Calculated properties

formula & space group & system & functional & remark & result & measured \\
\hline
scheelite-type YVO$_{4}$ & #88 & O-site Se (Se$_\text{O}$), substituted fraction x = 1/16 & LDA & - & calculated widest band gap in the vicinity of the Fermi level 1.301 eV; calculated highest occupied to lowest unoccupied eigenvalue gap 1.301 eV & undoped YVO4 (I41/amd): optical gap 4.0 eV (absorption edge, approximate) \\
rhombohedral ZnInPS(11$\bar{2}$0) & #160 & film 8.0 angstroms in thickness & LDA & doubtful: it includes the strain energy of another functional's geometry & surface formation energy 0.62 J/m² & - \\